monoclinic TaS3, r2SCAN-optimized geometry with lattice parameters b < a < c
functional: r2SCAN+SOC
remark: without dispersion, so weakly bound layers or chains may lie too far apart
⟨vF⟩: 5.59 ×10⁵ m/s

Al3Ru2 (space group I4/mmm, No. 139), DFT-r2SCAN optimised crystal structure
functional: GGA-PBEsol
⟨vF⟩: 6.31 ×10⁵ m/s

hexagonal ZrBaSe3 (space group P63/mmc, No. 194), DFT-r2SCAN optimised crystal structure
functional: LAK
remark: without dispersion, so weakly bound layers or chains may lie too far apart; its Fermi surface is small, so slight doping could change this greatly; it has a gap, or nearly one, in some functional, so may be no metal
⟨vF⟩: 2.88 ×10⁵ m/s

Sr5Sn3 (space group I4/mcm), r2SCAN structure
functional: r²SCAN
remark: the structure isn't fully relaxed; its Fermi surface is small, so slight doping could change this greatly
⟨vF⟩: 2.36 ×10⁵ m/s